Formula	Symmetry	Case	Method	Remark	Result	experimental value
orthorhombic Nd3CuGe2	Pnma	-	DFT-r2SCAN	-	shear modulus 42 GPa; modulus of elasticity in tension 105 GPa	-
tetragonal CuHg2AlS4	I-4	-	DFT-HSE06	-	calculated smallest direct band-gap energy Eg,dir 1.38 eV; calculated band gap with SOC 1.36 eV	-
Sc16W15N48Te	R3	-	r²SCANh	-	calculated band gap with SOC 2.35 eV; density 7.71 g cm⁻³; energy relative to competing phases 106 meV per atom	-
α-NiMoO4	-	-	DFT-r2SCAN	-	shear modulus 54 GPa; modulus of elasticity in tension 143 GPa	-
orthorhombic Ni2SiAs	Pbca	-	DFT-r2SCAN	-	volume 13 Å3/atom	-
Cu3Pb	P63/mmc	-	DFT-r2SCAN	-	B0 87 GPa	-
orthorhombic Zr2Zn2Al	Cmmm	-	DFT-r2SCAN	-	magnetic moment 0.0 μB per atom	-
cubic PtN2	Pa-3	-	DFT-r2SCAN	-	density 13.23 g cm⁻³; energy relative to competing phases 359 meV per atom; atomisation energy per atom 4.74 eV per atom	-
orthorhombic Pb2Pa2O7	Cmmm	-	DFT-r2SCAN	-	density 9.64 g cm⁻³; energy relative to competing phases 25 meV per atom; atomisation energy per atom 6.39 eV per atom	-
In3Al8BiSb12	P1	(101) surface	DFT-r2SCAN	-	E_surf 0.5 J/m2	-
monoclinic Y2GaSn	P2_1/m	-	r²SCAN+rVV10	-	density 5.97 g cm⁻³; energy relative to competing phases 6 meV per atom; atomisation energy per atom 4.64 eV per atom; total DOS at the Fermi energy 0.61 per eV per atom	-
orthorhombic BaLaCuSe3	Pnma	-	r²SCAN+rVV10	-	volume 28 Å3/atom	-
tetragonal RbLaSe4	P4/nbm	-	DFT-HSE06	-	calculated smallest direct band-gap energy Eg,dir 2.25 eV; calculated band gap with SOC 1.58 eV	-
monoclinic Fe2TiO5	C2/c	-	r²SCAN+U	-	maximum on-site magnetic moment 3.84 Bohr magnetons; μ0M 0.00 T; lowest energy among non-FM spin configurations, referenced to FM -151 meV per magnetic atom	-
trigonal W5B18P	P3m1	-	r²SCAN, harmonic	-	softest optical mode frequency at the Γ point (r2SCAN, negative for an unstable mode) -138 cm-1; r2SCAN wavenumber of the highest optical mode at Γ excluding the non-analytical term 990 cm-1; minimum r2SCAN phonon frequency at cell-doubling zone-boundary points (negative if imaginary) -139 cm-1; frequency of the most unstable phonon mode from r2SCAN (negative, or 0 if all modes are stable) -139 cm-1; maximum phonon frequency (r2SCAN) 991 cm-1	-
tetragonal Cd7SnSi8P16	I-4	no spin	r²SCANh	-	E_form -0.2 eV per atom	-
rhombohedral NaTlO2	R-3m	-	r²SCAN+rVV10	-	B0 92 GPa	-
monoclinic Y8RuSi7O28	Cm	-	r²SCAN0	-	density 4.23 g cm⁻³	-
orthorhombic BaCu2Al3	Cmcm	-	r²SCAN+rVV10	-	elongation of the equilibrium crystal habit 1.14; flatness of the Wulff construction 1.01; surface area fraction of the dominant form on the equilibrium crystal shape 33 %; average surface energy of the equilibrium crystal shape 1.188 J/m2; E_f of a 5 nm nanoparticle -0.157 eV per atom; equilibrium morphology sphericity 0.94	-
tetragonal BaTa2O6	P4/m	-	DFT-r2SCAN	-	density 7.88 g cm⁻³; energy relative to competing phases 12 meV per atom; atomisation energy per atom 7.16 eV per atom	BaTa2O6 (hexagonal, P6/mmm): density 7.65 g/cm³ (experimental density)
K2NiF4-type Ba2ZrO4	-	(001) face	r²SCAN+rVV10	-	EA (semi-local DFT) 0.40 eV; semilocal IP 4.01 eV	-
tetragonal Sc5Bi4Te	I4/m	-	r²SCAN+rVV10	-	volume 26 Å3/atom	-
cubic Ne63Ag	Fm-3m	-	rev-vdW-DF2	-	E_form 0.0 eV per atom	-
tetragonal Zr3Ru5Si2	P4/mbm	(110) face, slab: large	RPBE	-	DFT (RPBE) adsorption energy for H* -0.836 eV	-
monoclinic CaV3O8	P2_1/m	-	r²SCAN+U	the magnetic order is undecided	maximum on-site magnetic moment 0.42 Bohr magnetons; μ0M 0.08 T; lowest energy among non-FM spin configurations, referenced to FM 0.0 meV per magnetic atom	-
tetragonal K2ZnSiTe4	I-42m	(110) face	DFT-r2SCAN	may be polar	E_surf 0.7 J/m2	-
monoclinic AgCr3O8	C2/m	-	DFT-HSE06	-	calculated electronic band gap 2.3 eV	-
tetragonal Sr2Ca2In2N	I4_1/amd	(112) face	DFT-r2SCAN	-	work function φ 2.4 eV	-
monoclinic Rh2In5	C2/m	-	DFT-r2SCAN	-	density 9.09 g cm⁻³; energy relative to competing phases 57 meV per atom; atomisation energy per atom 3.61 eV per atom; total DOS at the Fermi energy 0.28 per eV per atom	-
monoclinic PbGeS3	P2_1/c	-	r²SCAN+rVV10	-	E_f(V_S) at the surface 1.65 eV	-
monoclinic HgCd2Se3	Cc	substitutional Li on the Cd site (Li_{Cd})	r²SCAN+rVV10, against HSE06's band edges	-	donor depth below Ec 0.88 eV; acceptor charge transition level referenced to the VBM 0.05 eV; deepest defect level measured from the nearest band edge 0.05 eV	-
rhombohedral LaAg3S3	R-3	(11-26) face	DFT-r2SCAN	-	E_surf 0.4 J/m2	-